First-principles data

- clean ruthenium (0001) versus OH-terminated amorphous SiO$_2$ (4.1 OH/nm²), initial uptake of RuO4 after the inhibitor CF3COOH (100 Pa; a full layer wherever it stays), P$_{prec}$ = 10 Pa: transition-state theory on rev-vdW-DF2//r2SCAN+rVV10 (no better than guessing on published processes) (remark: this method missed its lab check on sticking probabilities; first steps on ideal surfaces, not a film's selectivity; one patch of a glass that a learned potential made; the limits are for a further step that takes 1 s or no time; the slab has a lower form; this approach missed its lab check on selectivity) lower bound on the orders of magnitude by which uptake is faster on Ru(0001) than on SiO$_2$ at 150 °C -28.0, maximum log10 ratio of uptake rates, Ru(0001) over SiO$_2$, at 150 °C (upper bound) -15.5